Computed values

Formula, Symmetry, Functional, Result
ordered Mg₀.₂Hg₀.₈Se₀.₂Te₀.₈, Imm2, GGA-PBEsol, Hill shear modulus 13.04 GPa; Hill-averaged Young's modulus 35.46 GPa; ν_VRH 0.359; polycrystalline longitudinal elastic wave velocity v_l 2.893 km/s; transverse wave speed c_T in a polycrystalline solid 1.355 km/s; Θ_D (elastic) 141.4 K
IrB2, Pmmn, PET-MAD-S 1.6 (machine-learned potential), Hill shear modulus 109.1 GPa; Hill-averaged Young's modulus 285.5 GPa; ν_VRH 0.308; polycrystalline longitudinal elastic wave velocity v_l 5.609 km/s; transverse wave speed c_T in a polycrystalline solid 2.954 km/s; Θ_D (elastic) 464.9 K
Ti₂MoSn, Ama2, MACE-MPA-0 (machine-learned potential), Hill shear modulus 62.77 GPa; Hill-averaged Young's modulus 164.9 GPa; ν_VRH 0.313; polycrystalline longitudinal elastic wave velocity v_l 5.536 km/s; transverse wave speed c_T in a polycrystalline solid 2.886 km/s; Θ_D (elastic) 373.2 K
AgBiSBr₂, Cmcm, GGA-PBEsol, Hill shear modulus 17.40 GPa; Hill-averaged Young's modulus 46.36 GPa; ν_VRH 0.332; polycrystalline longitudinal elastic wave velocity v_l 3.207 km/s; transverse wave speed c_T in a polycrystalline solid 1.609 km/s
MgAl₂Se₄, P-42m, GGA-PBEsol, Hill shear modulus 19.15 GPa; Hill-averaged Young's modulus 49.71 GPa; elastic stiffness coefficient c11 61.17 GPa; elastic stiffness coefficient c12 45.63 GPa; elastic stiffness coefficient c13 27.29 GPa
Mn2PtNi9, P-3m1, PET-OMat-S (machine-learned potential), Hill shear modulus 86.68 GPa; Hill-averaged Young's modulus 225.5 GPa; highest Γ-point phonon frequency of the simulation cell 276.8 cm^-1; excess enthalpy over a mechanical mixture of Pm-3m MnNi₃ and Pm-3m PtNi₃ 5.080 meV per atom; ν_VRH 0.300; polycrystalline longitudinal elastic wave velocity v_l 5.529 km/s
In₃AlP₃Bi, R3m, GGA-PBEsol, Hill shear modulus 27.12 GPa; Hill-averaged Young's modulus 70.54 GPa; elastic stiffness coefficient c11 98.21 GPa; elastic stiffness coefficient c12 40.40 GPa; elastic stiffness coefficient c13 35.93 GPa; elastic stiffness coefficient c33 110.2 GPa
HfPt₂Se₅Te, Cm, rVV10, Hill shear modulus 17.74 GPa; Hill-averaged Young's modulus 46.01 GPa; ν_VRH 0.297
Ag2TlGaSSe3, P1, GGA-PBEsol, Hill shear modulus 15.60 GPa; Hill-averaged Young's modulus 42.67 GPa; ν_VRH 0.368; polycrystalline longitudinal elastic wave velocity v_l 3.466 km/s; transverse wave speed c_T in a polycrystalline solid 1.585 km/s; Θ_D (elastic) 181.0 K
MoAl5, P-62m, MACE-MPA-0 (machine-learned potential), Hill shear modulus 54.69 GPa; Hill-averaged Young's modulus 143.6 GPa; elastic stiffness coefficient c11 224.7 GPa; elastic stiffness coefficient c12 88.86 GPa; elastic stiffness coefficient c13 75.73 GPa; elastic stiffness coefficient c33 222.7 GPa
PdCuS₂, Pmna, PET-OMAD-S (machine-learned potential), Hill shear modulus 13.23 GPa; Hill-averaged Young's modulus 37.75 GPa; ν_VRH 0.427; polycrystalline longitudinal elastic wave velocity v_l 4.356 km/s; transverse wave speed c_T in a polycrystalline solid 1.554 km/s; Θ_D (elastic) 201.6 K
TiAlSe, P4/nmm, MACE-MPA-0 (machine-learned potential), Hill shear modulus 53.28 GPa; Hill-averaged Young's modulus 133.1 GPa; elastic stiffness coefficient c11 139.4 GPa; elastic stiffness coefficient c12 99.44 GPa; elastic stiffness coefficient c13 45.61 GPa; elastic stiffness coefficient c33 142.5 GPa
Nb₃VGa₂C₂, P3m1, SevenNet-0 (machine-learned potential), Hill shear modulus 48.13 GPa; Hill-averaged Young's modulus 131.7 GPa; elastic stiffness coefficient c11 226.2 GPa; elastic stiffness coefficient c12 132.8 GPa; elastic stiffness coefficient c13 138.1 GPa; elastic stiffness coefficient c33 223.1 GPa
PtCu₄, I4/m, PET-OMAD-S (machine-learned potential), Hill shear modulus 46.54 GPa; Hill-averaged Young's modulus 128.2 GPa; elastic stiffness coefficient c11 225.9 GPa; elastic stiffness coefficient c12 144.0 GPa; elastic stiffness coefficient c13 156.2 GPa; elastic stiffness coefficient c33 205.2 GPa
TiIr3O8, R-3, PET-MAD-S 1.6 (machine-learned potential), Hill shear modulus 153.1 GPa; Hill-averaged Young's modulus 386.8 GPa; elastic stiffness coefficient c11 477.9 GPa; elastic stiffness coefficient c12 156.6 GPa; elastic stiffness coefficient c13 174.1 GPa; elastic stiffness coefficient c33 487.5 GPa
CuTaAl₆, P4/mmm, EAM (force field), Hill shear modulus 25.01 GPa; Hill-averaged Young's modulus 68.47 GPa; elastic stiffness coefficient c11 105.5 GPa; elastic stiffness coefficient c12 94.61 GPa; elastic stiffness coefficient c13 74.99 GPa; elastic stiffness coefficient c33 93.36 GPa
cubic K₂SiH₆, Fm-3m, GGA-PBEsol, Hill shear modulus 12.57 GPa; Hill-averaged Young's modulus 31.39 GPa; elastic stiffness coefficient c11 36.38 GPa; elastic stiffness coefficient c12 13.01 GPa; elastic stiffness coefficient c44 13.20 GPa
Ni₂In₂SnSb, P-4m2, MACE-MPA-0 (machine-learned potential), Hill shear modulus 30.59 GPa; Hill-averaged Young's modulus 80.21 GPa; elastic stiffness coefficient c11 108.7 GPa; elastic stiffness coefficient c12 63.50 GPa; elastic stiffness coefficient c13 43.55 GPa; elastic stiffness coefficient c33 118.5 GPa
ordered Cd₀.₅Hg₀.₅S₀.₅Te₀.₅, Pm, GGA-PBEsol, Hill shear modulus 13.70 GPa; Hill-averaged Young's modulus 37.62 GPa; highest Γ-point phonon frequency of the simulation cell 258.5 cm^-1; ν_VRH 0.373; polycrystalline longitudinal elastic wave velocity v_l 3.185 km/s; transverse wave speed c_T in a polycrystalline solid 1.434 km/s
ordered Cd₀.₂₅Zn₀.₇₅Se₀.₅S₀.₂₅Te₀.₂₅, Cm, Stillinger-Weber (force field), Hill shear modulus 31.99 GPa; Hill-averaged Young's modulus 83.14 GPa; ν_VRH 0.299; polycrystalline longitudinal elastic wave velocity v_l 4.605 km/s; transverse wave speed c_T in a polycrystalline solid 2.464 km/s; Θ_D (elastic) 281.5 K
LaAsO₃, R3m, LDA, Hill shear modulus 12.18 GPa; Hill-averaged Young's modulus 33.69 GPa; elastic stiffness coefficient c11 141.4 GPa; elastic stiffness coefficient c12 110.6 GPa; elastic stiffness coefficient c13 40.35 GPa
ordered YSc₀.₅In₀.₅N₂, Cmmm, SevenNet-l3i5 (machine-learned potential), Hill shear modulus 89.10 GPa; Hill-averaged Young's modulus 226.2 GPa; ν_VRH 0.270; polycrystalline longitudinal elastic wave velocity v_l 6.884 km/s; transverse wave speed c_T in a polycrystalline solid 3.866 km/s; Θ_D (elastic) 535.2 K
Ti3VC2N2, P4mm, PET-OMAD-S (machine-learned potential), Hill shear modulus 175.4 GPa; Hill-averaged Young's modulus 431.8 GPa; elastic stiffness coefficient c11 506.9 GPa; elastic stiffness coefficient c12 199.4 GPa; elastic stiffness coefficient c13 114.5 GPa; elastic stiffness coefficient c33 538.7 GPa
Ta₂NbSi₂C₅, P3m1, PET-MAD-S 1.6 (machine-learned potential), Hill shear modulus 106.3 GPa; Hill-averaged Young's modulus 272.8 GPa; elastic stiffness coefficient c11 361.1 GPa; elastic stiffness coefficient c12 112.1 GPa; elastic stiffness coefficient c13 132.2 GPa; elastic stiffness coefficient c33 418.8 GPa
CsYTe₂, P6₃/mmc, PET-MAD-S 1.6 (machine-learned potential), Hill shear modulus 17.70 GPa; Hill-averaged Young's modulus 44.01 GPa; elastic stiffness coefficient c11 49.32 GPa; elastic stiffness coefficient c12 15.78 GPa; elastic stiffness coefficient c13 18.29 GPa; elastic stiffness coefficient c33 54.23 GPa
L11 PtPd, -, PET-OMAD-S (machine-learned potential), Hill shear modulus 52.74 GPa; Hill-averaged Young's modulus 147.4 GPa; elastic stiffness coefficient c11 337.4 GPa; elastic stiffness coefficient c12 198.6 GPa; elastic stiffness coefficient c13 185.6 GPa; elastic stiffness coefficient c33 336.4 GPa
Rb2TiCl4Br2, I4/mmm, PET-OMat-S+D3(BJ) (machine-learned potential), Hill shear modulus 7.28 GPa; Hill-averaged Young's modulus 18.76 GPa; ν_VRH 0.289; polycrystalline longitudinal elastic wave velocity v_l 2.718 km/s; transverse wave speed c_T in a polycrystalline solid 1.481 km/s; Θ_D (elastic) 160.2 K
AgCu₂PSe₄, I-42m, GGA-PBEsol, Hill shear modulus 20.82 GPa; Hill-averaged Young's modulus 56.86 GPa; elastic stiffness coefficient c11 92.66 GPa; elastic stiffness coefficient c12 64.82 GPa; elastic stiffness coefficient c13 60.61 GPa; elastic stiffness coefficient c33 79.85 GPa
TiNbCuAl5, P4/mmm, PET-OMat-S (machine-learned potential), Hill shear modulus 69.24 GPa; Hill-averaged Young's modulus 173.2 GPa; elastic stiffness coefficient c11 181.9 GPa; elastic stiffness coefficient c12 115.6 GPa; elastic stiffness coefficient c13 63.56 GPa; elastic stiffness coefficient c33 197.8 GPa
K₄ZnSb₂, R-3m, vdW-DF2, Hill shear modulus 5.00 GPa; Hill-averaged Young's modulus 13.20 GPa; elastic stiffness coefficient c11 22.55 GPa; elastic stiffness coefficient c12 6.81 GPa; elastic stiffness coefficient c13 5.28 GPa
NbW₄Mo, C2/m, MACE-MPA-0 (machine-learned potential), Hill shear modulus 132.1 GPa; Hill-averaged Young's modulus 350.3 GPa; ν_VRH 0.326; polycrystalline longitudinal elastic wave velocity v_l 5.718 km/s; transverse wave speed c_T in a polycrystalline solid 2.904 km/s; Θ_D (elastic) 381.9 K
Cu₃AlGa₂O₆, C2/m, MACE-MPA-0 (machine-learned potential), Hill shear modulus 59.76 GPa; Hill-averaged Young's modulus 157.2 GPa; ν_VRH 0.316; polycrystalline longitudinal elastic wave velocity v_l 6.259 km/s; transverse wave speed c_T in a polycrystalline solid 3.249 km/s; Θ_D (elastic) 485.7 K